Computed values

scission of surface-bound CF3C(O)2CHC(CF3)O into surface-bound CHC(CF3)O and CF3C(O)O on Rh(100); RPBE//rev-vdW-DF2 (remark: not checked against measurements); ΔE_rxn (species adsorbed separately) -1.53 eV
surface reaction of adsorbed NH3 with adsorbed O, giving adsorbed NH2 and OH, on the Al-terminated (110) face of D0₂₃-type ZrAl3; optB88-vdW//rev-vdW-DF2 (remark: not checked against measurements); ΔE_rxn (species adsorbed separately) -0.34 eV
amorphous sp² network of BN, reaction B-N + HCl → B-Cl + H-N of one molecule with one B-N bond, mean over 3 typical bonds; r2SCAN+rVV10 (remark: this method missed its lab check on reaction energies; the glass is a bond-switching model; many such bonds gave no path); ΔE_r with respect to the isolated gas molecule and the empty glass host (exothermic if < 0) 0.36 eV
bare amorphous Al2O3, etch step *OH + *OH → *O + H2O(g) (H2O forming from OH and a neighbouring OH; once the site has reacted with 2 HCl), at a site with one O that starts bonded to H at 0.97, Al at 1.85, Al at 1.88 and Al at 2.40 Å, whose 0.97 Å bond breaks, 1.11 nm² cell; rev-vdW-DF2//r2SCAN+rVV10 (remark: not checked against measurements; one patch of a glass that a learned potential made; the initial surface may have a lower form); reaction energy to separated products 2.03 eV; reaction energy to the pre-desorption adsorbed state 1.19 eV
low-cristobalite SiO2(101) with 4.9 single silanol groups per square nanometre, reaction O-GaMe2* + O3 → O-GaMe(OOOMe)* (oxidant's insertion; following O-H* + GaMe3 → O-GaMe2* + CH4; the grafted Ga is bonded to one O and one OH of the surface), 1.63 nm² cell; rev-vdW-DF2//r2SCAN+rVV10 (remark: not checked against measurements); reaction energy from separated reactants to product -2.71 eV; reaction energy for the lowest-energy site found, from separated reactants to product -2.82 eV
the reaction Zr(MeCp)2* → Zr(cyclo[C(CH2)CHCHCHCH])(MeCp)* + H* on Si-terminated ZrSi2(021) (axes c < a < b); rev-vdW-DF2 (remark: this method puts whole depositions too far uphill); ΔE_rxn (species adsorbed separately) -0.32 eV
SiH4* → SiH3* + H* on Mo(321) precovered with 7.2 Cl/nm², 1.11 nm² cell; optB88-vdW//rev-vdW-DF2 (remark: not checked against measurements; an adsorbed state may be short-lived; it may split as it lands); ΔE_rxn (species adsorbed separately) -1.40 eV
reaction CCHCC* → CHCC* + C* on theta-CuAl2(101) with mixed Al/Cu termination; RPBE//rev-vdW-DF2 (remark: not checked against measurements; the surface itself rearranges); ΔE_rxn (species adsorbed separately) -0.11 eV